## HCHO on CO/Ir(111) at a precoverage of 7.8 CO/nm², surface cell area 1.03 nm²
rev-vdW-DF2 results
remark: the layer rearranges into a higher form than its reference, and a lower one may exist
shortest bond from adsorbate C to surface Ir: 2.15 Å
shortest bond from adsorbate O to surface Ir: 2.01 Å
longest C-H bond length within the adsorbate: 1.11 Å
C-O bond length within the adsorbate: 1.38 Å

## adsorbed CH3 on IrAl(110) (mixed Al/Ir termination, Cl precoverage 7.8 nm⁻²), surface cell area 1.02 nm²
rev-vdW-DF2 results
remark: the layer rearranges into a higher form than its reference, and a lower one may exist
shortest bond from adsorbate C to surface Ir: 2.17 Å
longest C-H bond length within the adsorbate: 1.10 Å